## fluorinated monoclinic HfO2(001), with 7.6 bridging F per nm², C atom (in C4F5; bonded to 2 C and F) of reacted hexafluorobutadiene (split into C4F5 (on Hf and O) and F (on Hf)), coverage 0.95 per nm²
HSE06 ΔSCF on r2SCAN+rVV10 geometries results
remark: its lab check passed, but had no case like this; one of several forms of this termination; the surface is metastable, as it has a lower form; other products may be lower
BE(C 1s) relative to E_vac of the surface prior to adsorption (single-line experimental calibration): 293.51 eV

## α-cristobalite SiO₂(101) slab with single (Q3) silanols at a coverage of 4.9 nm⁻², C atom (in C7H9MgO3; bonded to H, O and 2 C) of the adsorbed product of the step O-Mg(EtCp)* + O3 → O-Mg(EtCpO3)* (earlier: Mg(EtCp)2 binds at O-H and loses EtCp as EtCpH), surface coverage 0.61 nm⁻²
PBEsol ΔSCF on r2SCAN+rVV10 geometries results
remark: its lab check passed, but had no case like this; the product may have lower forms
BE(C 1s) relative to E_vac of the surface prior to adsorption (single-line experimental calibration): 291.25 eV

## α-Al₂O₃ (0001) (hydroxylated, bridging OH: 15.3 nm⁻²), C atom (in C2H5Al; bonded to 3 H and Al) of the adsorbed product of the step O-AlMe2* + O → O-AlMe(CH2)* + OH (earlier: AlMe3 monomer binds at O-H and loses Me as CH4), surface coverage 0.73 nm⁻²
r2SCAN ΔSCF on r2SCAN+rVV10 geometries results
remark: its lab check passed, but had no case like this; the product may have lower forms
BE(C 1s) relative to E_vac of the surface prior to adsorption (single-line experimental calibration): 287.59 eV

## adsorbate-free β-Si₃N₄(101̄0), C atom (in C3H9Si; bonded to 3 H and Si; C-Si 1.86 Å; one of 2 alike) of reacted SiMe3Cl (split into C3H9Si (on N) and Cl (on Si)), surface coverage 0.76 nm⁻²
HSE06 ΔSCF on r2SCAN+rVV10 geometries results
remark: its lab check passed, but had no case like this; other products may be lower
BE(C 1s) relative to E_vac of the surface prior to adsorption (single-line experimental calibration): 288.94 eV